Relaxed structures from a DFT study of a free-standing (001) film of 6 cation layers cut from polar orthorhombic (Pca21) Hf0.5Zr0.5O2; polar axis c, Hf and Zr in alternate planes, 1×2 cell, with 2 × (OH⁻ added on the positive face and H⁺ added on the negative face), doped with 2 La for Hf and 1 O vacancy per 53 Å² cell

They can include metastable forms, forms that only their symmetry keeps from distorting, and reference structures, such as a clean host or a free molecule. Many lattices were held, and may come from another functional. Learned potentials proposed many of the starting structures, and made any amorphous part.

A film (4 H, 10 Hf, 2 La, 49 O and 12 Zr atoms), relaxed in r2SCAN+rVV10:
77
Lattice="5.0381 0 0 -0.0032 10.4978 0 0 0 30.6" pbc="T T F"
H 1.455 1.986 6.989
O 2.095 1.346 7.336
H 3.461 4.867 7.34
O 2.689 4.261 7.375
O 4.69 6.074 8.042
O 0.665 8.664 8.157
O 0.286 3.296 8.261
O 4.392 0.649 8.479
Zr 3.544 2.493 8.611
Hf 1.169 0.025 8.737
Hf 1.21 4.988 8.698
Zr 4.068 7.799 8.827
O 2.378 6.568 9.666
O 2.782 9.276 9.755
O 2.687 3.931 9.915
O 2.191 1.365 9.96
O 0.419 4.72 10.646
O 4.698 7.273 10.635
O 4.512 2.121 10.707
O 0.412 9.915 10.657
Hf 3.675 0.301 11.139
Hf 3.638 5.431 11.113
Zr 1.486 8.17 11.09
Zr 1.266 2.829 11.241
O 2.351 6.666 12.292
O 2.728 4.057 12.37
O 2.782 9.311 12.372
O 2.258 1.397 12.458
O 0.456 8.555 13.027
O 4.65 0.72 13.089
O 4.61 5.906 13.122
O 0.337 3.399 13.159
Hf 1.439 5.194 13.524
Zr 3.611 2.483 13.733
Zr 3.768 7.758 13.705
Hf 1.346 10.339 13.69
O 2.419 3.931 14.851
O 2.193 6.575 14.876
O 2.32 1.134 14.965
O 2.744 9.126 14.977
O 4.727 7.304 15.514
O 0.41 9.913 15.61
O 4.341 2.22 15.668
Zr 1.424 8.026 16.243
Zr 3.688 0.194 16.258
La 3.733 5.293 16.287
La 1.292 2.702 16.586
O 0.782 4.989 17.2
O 2.785 9.273 17.575
O 2.486 1.207 17.782
O 2.627 6.714 17.786
O 0.374 8.507 18.031
O 4.888 0.922 18.111
O 3.029 3.861 18.108
Hf 1.344 10.23 18.772
Hf 1.589 5.14 19.049
Zr 3.782 7.875 19.085
Zr 3.709 2.311 19.231
O 0.486 3.364 19.463
O 5.021 6.233 19.879
O 2.417 9.052 20.115
O 2.198 1.065 20.22
O 2.561 6.566 20.336
O 4.911 9.243 20.589
O 2.733 3.883 20.683
O 4.583 1.491 21.074
Zr 1.143 2.691 21.423
Hf 3.324 10.352 21.463
Hf 3.896 5.515 21.63
Zr 1.341 7.781 21.647
O 0.196 4.162 22.309
O 4.737 7.095 22.444
O 2.303 1.438 22.739
O 2.32 9.146 22.68
O 2.26 6.034 22.803
H 1.535 5.401 22.956
H 2.038 1.13 23.611

A film (4 H, 10 Hf, 2 La, 49 O and 12 Zr atoms), relaxed in r2SCAN+rVV10:
77
Lattice="5.0381 0 0 -0.0032 10.4978 0 0 0 31.4" pbc="T T F"
H 1.889 1.362 7.016
O 2.097 1.241 7.946
H 3.161 5.069 7.961
O 2.407 4.47 8.12
O 0.019 9.146 8.218
O 4.8 6.286 8.464
O 5.002 3.528 8.813
Zr 3.284 2.697 9.136
Hf 1.009 10.454 9.272
Zr 4.096 7.848 9.449
Hf 0.945 5.112 9.563
O 4.491 1.097 9.757
O 2.506 9.24 10.12
O 2.473 6.57 10.338
O 2.16 1.369 10.573
O 2.584 3.897 10.629
O 0.006 9.266 10.802
O 5 6.717 10.988
O 0.191 4.21 11.405
Hf 3.647 0.211 11.541
Zr 1.472 8.072 11.727
Hf 3.576 5.377 11.863
Zr 1.411 2.672 12.09
O 0.259 0.93 12.385
O 2.856 9.238 12.8
O 2.309 6.705 12.953
O 2.797 3.917 13.148
O 2.852 1.382 13.151
O 0.37 8.488 13.542
O 4.41 5.902 13.657
O 0.543 2.933 14.002
Zr 3.719 7.738 14.333
La 1.232 0.035 14.436
Zr 3.713 2.608 14.617
La 1.275 5.229 14.579
O 2.927 9.187 15.691
O 2.555 1.339 15.841
O 2.588 6.64 15.839
O 2.891 3.911 15.95
O 4.979 7.014 16.146
O 4.936 1.684 16.206
O 0.406 4.408 16.65
O 0.464 9.705 16.657
Hf 3.764 0.144 17.119
Zr 1.451 2.716 17.113
Hf 3.803 5.461 17.119
Zr 1.497 8.008 17.055
O 2.854 9.188 18.342
O 2.415 1.301 18.369
O 2.439 6.574 18.367
O 2.886 3.981 18.539
O 0.504 3.125 18.921
O 4.84 5.974 18.864
O 4.717 0.679 19.017
O 0.487 8.473 19.058
Hf 1.402 4.978 19.605
Zr 3.798 7.635 19.649
Hf 1.397 10.297 19.557
Zr 3.806 2.465 19.803
O 2.706 9.044 20.834
O 2.315 1.096 20.868
O 4.996 4.263 20.944
O 2.353 6.406 20.892
O 2.491 3.836 21.28
O 0.232 9.628 21.611
O 4.625 1.756 21.685
O 4.749 6.965 21.657
Hf 3.469 0.011 22.137
Zr 1.493 8.011 22.135
Hf 3.769 5.294 22.193
Zr 0.961 2.958 22.385
O 2.293 1.595 23.435
O 2.314 6.309 23.432
O 2.537 9.226 23.364
O 4.878 4.171 23.477
H 2.131 1.255 24.321
H 2.376 6.423 24.384
